1. amorphous Ge$_{5}$S$_{32}$Se$_{63}$: r2SCAN (remark: a learned potential made the glass) static dielectric constant 7.10
2. amorphous Ge$_{49}$In$_{19}$Te$_{32}$: r2SCAN+rVV10 (remark: a learned potential made the glass) gravimetric density 5.719 g/cm^3, Young's modulus (Y) 45.5 GPa, mean coordination number 3.57, avg. bond length 2.700 Å, energy of formation from the elements -0.0196 eV per atom